Calculated properties

Task: estimate the PBE0-D3(BJ)//ωB97X-D3(BJ) result for the gas-phase ion-pair formation e⁻ + MePO3H2 → PO(OH)2⁻ + CH3⁺ + e⁻ (parent molecule: methylphosphonic acid) (remark: not checked against measurements).
Answer: thermochemical threshold at 0 K 11.63 eV

Task: estimate the ωB97M-V//ωB97X-D3(BJ) result for the gas-phase dissociative ionization e⁻ + IrCl(NH2) → Ir(NH2)⁺ + Cl + 2 e⁻ (remark: not checked against measurements; a ground state's spin is unsure).
Answer: thermochemical threshold at 0 K 11.91 eV

Q: What does CCSD(T)//ωB97X-D3(BJ) give for the gas-phase dissociative electron attachment e⁻ + InMe(OMe) → InMe + OCH3⁻ (remark: not checked against measurements)?
A: The thermochemical threshold at 0 K is 0.32 eV.

Q: What does B2GP-PLYP-D3(BJ)//ωB97X-D3(BJ) give for the gas-phase electron–BiBr2 collision process yielding the BiBr⁺ fragment ion, a neutral Br atom and 2 free electrons (remark: not checked against measurements)?
A: The thermochemical threshold at 0 K is 10.26 eV.

Q: What does CCSD(T)//ωB97X-D3(BJ) give for the electron-induced dipolar dissociation of gaseous C2H5I into H⁻ and rearranged CH2ICH2⁺ (parent molecule: iodoethane) (remark: not checked against measurements)?
A: The thermochemical threshold at 0 K is 10.68 eV.

Task: estimate the PBE0-D3(BJ)//ωB97X-D3(BJ) result for dissociative ionization of gaseous PCl by electron impact to give P + Cl⁺ + 2 e⁻ (remark: not checked against measurements).
Answer: thermochemical threshold at 0 K 16.45 eV

Task: estimate the B2GP-PLYP-D3(BJ)//ωB97X-D3(BJ) result for the reaction TaOI2(g) + e⁻ → TaI2⁻(g) + O(g) (remark: not checked against measurements; a ground state's spin is unsure).
Answer: thermochemical threshold at 0 K 6.50 eV

Task: estimate the PBE0-D3(BJ)//ωB97X-D3(BJ) result for the electron-induced dipolar dissociation of gaseous C3F6 into F⁻ and rearranged CF3CCF2⁺ (parent molecule: hexafluoropropene) (remark: not checked against measurements).
Answer: thermochemical threshold at 0 K 9.41 eV

Task: estimate the PBE0-D3(BJ)//ωB97X-D3(BJ) result for dissociative ionization of gaseous Ir(SiH3)(CO) by electron impact to give Ir(SiH3) + CO⁺ + 2 e⁻ (remark: not checked against measurements; includes a large, rough spin-orbit shift).
Answer: thermochemical threshold at 0 K 16.59 eV

Q: What does r2SCAN-D4//ωB97X-D3(BJ) give for the gas-phase electron–Nb(SiH3)F4 collision process yielding the Nb(SiH3)F3⁺ fragment ion, a neutral F atom and 2 free electrons (remark: not checked against measurements; a ground state's spin is unsure)?
A: The thermochemical threshold at 0 K is 13.14 eV.

Task: estimate the B2GP-PLYP-D3(BJ)//ωB97X-D3(BJ) result for dissociative ionization of gaseous Mo(CO)2(PH3) by electron impact to give Mo(CO)2 + PH3⁺ + 2 e⁻ (remark: not checked against measurements; a ground state's spin is unsure).
Answer: thermochemical threshold at 0 K 11.87 eV

Q: What does B2GP-PLYP-D3(BJ)//ωB97X-D3(BJ) give for the electron-impact fragmentation of WSF gas into the cation WF⁺ and the atomic anion S⁻ (remark: not checked against measurements)?
A: The thermochemical threshold at 0 K is 11.76 eV.

Task: estimate the ωB97M-V//ωB97X-D3(BJ) result for the gas-phase dissociative ionization e⁻ + ZrCl3(NHMe) → ZrCl2(NHMe) + Cl⁺ + 2 e⁻ (remark: not checked against measurements).
Answer: thermochemical threshold at 0 K 17.98 eV

Task: estimate the CCSD(T)//ωB97X-D3(BJ) result for the gas-phase dissociative electron attachment e⁻ + Te(OH)(OiPr) → Te(OiPr) + OH⁻ (remark: not checked against measurements).
Answer: thermochemical threshold at 0 K 1.13 eV

Q: What does r2SCAN-D4//ωB97X-D3(BJ) give for the electron-impact fragmentation of SiCl2Br gas into the cation SiClBr⁺ and the atomic anion Cl⁻ (remark: not checked against measurements)?
A: The thermochemical threshold at 0 K is 8.72 eV.

Q: What does ωB97M-V//ωB97X-D3(BJ) give for the gas-phase ion-pair formation e⁻ + TaCl4(StBu) → TaCl3(StBu)⁺ + Cl⁻ + e⁻ (remark: not checked against measurements)?
A: The thermochemical threshold at 0 K is 6.59 eV.

Q: What does CCSD(T)//ωB97X-D3(BJ) give for electron-impact ion-pair formation from gas-phase CF3CH=CHF giving CF3CHCH⁺ and F⁻ (parent molecule: (E)-1,3,3,3-tetrafluoropropene) (remark: not checked against measurements)?
A: The thermochemical threshold at 0 K is 11.25 eV.

Task: estimate the r2SCAN-D4//ωB97X-D3(BJ) result for the gas-phase dissociative electron attachment e⁻ + Cu(acac) → Cu + acac⁻ (acac: acetylacetonato) (remark: not checked against measurements).
Answer: thermochemical threshold at 0 K 0.76 eV

Task: estimate the r2SCAN-D4//ωB97X-D3(BJ) result for the gas-phase dissociative electron attachment e⁻ + SiH3(OEt) → SiH3⁻ + OEt (remark: not checked against measurements; a structure keeps a stray imaginary mode).
Answer: thermochemical threshold at 0 K 3.06 eV

Task: estimate the ωB97M-V//ωB97X-D3(BJ) result for dissociative electron ionisation of an isolated (CF3)2CHOH molecule into CF3CHOH⁺, neutral CF3 and 2 outgoing electrons (parent molecule: hexafluoroisopropanol).
Answer: thermochemical threshold at 0 K 12.00 eV

Task: estimate the ωB97M-V//ωB97X-D3(BJ) result for the electron-impact fragmentation of MoBr2(CO) gas into the anion MoBr2⁻ and the cation CO⁺ (remark: not checked against measurements).
Answer: thermochemical threshold at 0 K 12.65 eV

Task: estimate the PBE0-D3(BJ)//ωB97X-D3(BJ) result for dissociative ionization of gaseous TaO2(OH) by electron impact to give TaO2 + OH⁺ + 2 e⁻ (remark: not checked against measurements).
Answer: thermochemical threshold at 0 K 17.76 eV

Task: estimate the CCSD(T)//ωB97X-D3(BJ) result for the gas-phase dissociative electron attachment e⁻ + CH2NHMe → CH3NHCH + H⁻ (parent molecule: methylaminomethyl radical) (remark: not checked against measurements).
Answer: thermochemical threshold at 0 K 2.24 eV

Q: What does B2GP-PLYP-D3(BJ)//ωB97X-D3(BJ) give for the gas-phase ion-pair formation e⁻ + Co(allyl)(CO)3 → Co(allyl)(CO)2⁻ + CO⁺ + e⁻ (remark: not checked against measurements; the double hybrid and the other functionals disagree; spin-contaminated)?
A: The thermochemical threshold at 0 K is 16.23 eV.